Task: estimate the r2SCAN+rVV10 result for Rb3InBr6 (space group P21/c).
Answer: electric field gradient Vzz at In 1.75 ×10²¹ V/m², EFG asymmetry parameter η at the In site 0.35, In quadrupolar coupling constant CQ (absolute value) 32.7 MHz and highest nuclear quadrupole resonance frequency of indium 5.40 MHz

Q: What does r2SCAN give for AgCa₆Pt₃ (space group P2₁/m)?
A: The heat of formation is -0.68 eV/atom.

Task: estimate the r2SCAN+U+rVV10 shifted to the HSE06 gap result for Cs3Cd2MnBr9 (space group P-3m1).
Answer: long-wavelength limit of the optical refractive index n∞ 1.92, electronic contribution to the dielectric constant 3.70, refractive index n (λ = 589 nm) 1.99, optical birefringence (λ → ∞) 0.001, 589 nm birefringence 0.002 and direct optical absorption onset E_onset at 1 μm⁻¹ 2.91 eV

Q: What does r2SCAN give for Cs₂Na₂O₄Th (space group C2/m)?
A: The me* is 0.53 m0.

Task: estimate the r2SCAN result for AuBa₂Pd₆Si (space group C2/m).
Answer: shortest Pd–Si bond length 2.36 Å, shortest Pd–Au bond length 2.73 Å and shortest Ba–Pd bond length 3.21 Å

Task: estimate the r2SCAN result for ReRuV₂ (space group P4/mmm).
Answer: reflectance at 450 nm 59 %, reflectance at 550 nm 59 %, reflectance at 633 nm 60 % and reflectance at 650 nm 61 %

Q: What does r2SCAN give for CPSb₂Zr₄ (space group P3̄m1)?
A: The reflectance dip wavelength is 650 nm and the R at the reflectance dip is 48 %.

Task: estimate the r2SCAN result for HfZrMo4 (space group F-43m).
Answer: heat of formation -0.15 eV/atom

Q: What does r2SCAN give for Pd₉Sb₂Zn (space group P4/mmm)?
A: The mean Pd Bader volume is 15.8 Å^3, the mean Zn Bader volume is 11.7 Å^3 and the mean Sb Bader volume is 16.8 Å^3.

Q: What does r2SCAN give for FLa₃O₁₂Se₄ (space group P6₃mc)?
A: The mean La Bader volume is 17.6 Å^3, the mean Se Bader volume is 18.3 Å^3, the mean O Bader volume is 15.8 Å^3 and the mean F Bader volume is 13.6 Å^3.

Q: What does r2SCAN+U give for AsLiMnO₅ (space group P1̄)?
A: The volume per atom is 10.3 Å³/atom.

Task: estimate the r2SCAN+U result for CuF₆HgLi₂ (space group P2₁/c).
Answer: theoretical VBM–CBM gap 2.78 eV

Q: What does r2SCAN+rVV10 give for InSe₃Tl₂ (space group C2/c)?
A: The reflectance dip wavelength is 460 nm and the R at the reflectance dip is 34 %.

Task: estimate the r2SCAN+rVV10 result for Cs3Pb2NpSe6 (space group C2/m).
Answer: shortest Np–Se bond length 2.81 Å, shortest Pb–Se bond length 3.04 Å and shortest Cs–Se bond length 3.53 Å

Q: What does r2SCAN give for HfFe6Ga6 (space group Immm)?
A: The volume per atom is 13.8 Å³/atom.

Q: What does r2SCAN give for LiMnNpS₄ (space group C2/c)?
A: The electron effective mass at 16° from the c axis is 0.37 m0, the electron mass in a direction 16° away from the perpendicular to the b–c plane is 1.4 m0 and the electron effective mass along the b axis is 2.5 m0.